Calculated properties

PBEsol gives an NbOI2-type monolayer of TaOClI (Cl and I on alternate bridges, with the metals paired across Cl) (relaxed from a polar start) (remark: the same calculation in r2SCAN+rVV10 missed its lab check; it has no polar well) a metal off-centring along the M–O chain axis of 0.000 Å.